Calculated properties

O4 Zn5 [Pmc21, orthorhombic] was studied in r2SCAN, where its computed E_gap equals 0.00 eV.
Within r2SCAN+rVV10, Bi8 Na17 Nd11 O36 [Cm, monoclinic] is found to have a density ρ of 6.31 g cm⁻³ and a signed distance to the hull of all other phases (positive above) of 53 meV atom⁻¹.
Within r2SCAN, B3 K2 Na3 [P-4m2, tetragonal] (remark: the magnetic order is undecided) is found to have a largest atom-resolved magnetic moment of 0.11 μ_B, a saturation magnetization of 0.00 T and a magnitude of the spin polarization at the Fermi level of 1 %.
HgZn2Te3 [Cc] was studied in r2SCAN+rVV10, where its compression modulus equals 49 GPa.